{"compound": "interstitial Zn near the interface of amorphous SiO2 on amorphous InGaZnO4 (model 2)", "system": "0.7 Å into the amorphous SiO2 from interface 1, bonded to 4 O at charge +2, bonded to 4 O at charge 0", "method": "HISS", "remark": "one site in one model; a metastable level in HSE06; includes a wider rearrangement of the stack; the same calculation in HSE06 missed its lab check", "transition level above valence band of amorphous InGaZnO4 (+1/0) [eV]": 2.66}
{"compound": "N on O's site with added F near the interface of amorphous Al2O3 on amorphous InGaZnO4", "system": "6.5 Å into the amorphous InGaZnO4 from interface 1", "method": "TASK", "remark": "one site in one model; one charge is only metastable; the glass itself may hold the carrier; includes a wider rearrangement of the stack; an unsure charge correction; its depth differs with its charge; the same calculation in HSE06 missed its lab check", "transition level above valence band of amorphous InGaZnO4 (+5/+4) [eV]": -0.37}
{"compound": "O vacancy decorated with 2 F atoms near the amorphous HfO2/amorphous InGaZnO4 interface", "system": "d_int = 2.0 Å (in a-InGaZnO4, from interface #2)", "method": "HISS", "remark": "one site in one model; the defect moves or rebonds away from this site; involves a charge at which the stack's own anions bond to each other; the same calculation in HSE06 missed its lab check", "transition level above valence band of amorphous InGaZnO4 (+2/0) [eV]": 2.32}